At the SCAN level, CsRbAu2Cl2F4 (space group Cm) (remark: doubtful: it includes the strain energy of another functional's geometry) shows an enthalpy of mixing ΔH_mix from the C2/m end members CsAuClF2 and RbAuClF2 of 2.238 meV/atom.